orthorhombic AgCrHfS4 (Imma, No. 74) by DFT-HSE06 → electronic permittivity 7.62, refractive index 2.76, birefringence 0.036, reflectance below the gap 0.219, electronic polarisability 23.4 Å³ per formula unit